DFT results

As measured, Zn5In2S8 (hexagonal) has a band gap of 2.84 eV. Zn5In2S8 (space group I-4m2) was studied in DD-r2SCANH with spin-orbit coupling, where its calculated band gap equals 3.13 eV.

hexagonal ZnSe (space group P6222) was studied in r2SCAN+D3 (remark: with a line 73% as strong at 231 cm⁻¹), where its position of the strongest Raman peak above 50 cm⁻¹ equals 169 1/cm.

Within Boltzmann equation in r2SCAN+rVV10, tetragonal Ga4GeAs2Te (space group I-42m) is found to have an off-diagonal fraction κOD/κL at 300 K (BTE, r2SCAN) of 0.80 %, an anisotropy factor κ_lat(max)/κ_lat(min) at T = 300 K from the BTE with the r2SCAN meta-GGA of 1.14, a lattice contribution to the thermal conductivity along the least conducting axis at 300 K, calculated by solving the BTE with the r²SCAN functional of 15.24 W/(m K), a r2SCAN Boltzmann-equation mean phonon linewidth relative to frequency at 300 K of 0.69 % and an average lattice thermal conductivity at 300 K (r2SCAN+rVV10) of 16.68 W/(m K).

β-LiAl (space group Fd-3m) was studied in Meep, on r2SCAN, where its dense L/S contrast of the mask equals 94.9 % and its two-pitch best-focus delta of the mask equals 20.2 nm.

RbInBr4 (space group Pnna) was studied in HSE, where its atomic volume equals 41.7 Å^3/atom.

The (001) surface of Li4Sr3Si2N6 (space group C2/m) was studied in r²SCAN, where its specific surface energy equals 1.07 J m⁻².

orthorhombic RuSn4 (space group Ccce) was studied in GGA-PBEsol, where its atomic volume equals 22.7 Å^3/atom.

Within r2SCAN's bands fitted to HSE06's (with spin-orbit coupling), orthorhombic AuAsSe (space group Pca21) is found to have an Eg used (HSE06+SOC) of 0.79 eV.

tetragonal Li2Au6In (space group P42/mnm) was studied in r²SCAN, where its G-modulus equals 30 GPa and its Young's modulus equals 81 GPa.

LuCuO3 (space group Pnma) was studied in perturbation theory (r2SCAN+U), where its high-frequency dielectric constant used as input to AMSET equals 8.7.

Within r²SCAN, Nb3SiC (space group Cmcm) is found to have a magnetic moment of 0.00 μ_B/atom.

orthorhombic HgZn2Se3 (space group Fdd2) was studied in r2SCANh, where its calculated direct band gap equals 1.41 eV, its calculated band gap with SOC equals 1.30 eV, its density equals 6.38 g/cc and its energy relative to competing phases equals 9 meV atom⁻¹.

Within r²SCAN, the spinel CdRh2O4 (111) surface is found to have a specific surface energy of 1.77 J m⁻².

C49 ZrSi2 was studied in r²SCAN, where its bulk modulus B equals 130 GPa.

RaNb2O6 (space group C2221) was studied in r²SCAN, where its bulk modulus B equals 99 GPa.

tetragonal Ruddlesden–Popper La4Ni3O10 was studied in r²SCAN (remark: the magnetic order is undecided), where its magnetic moment equals 0.05 μ_B/atom.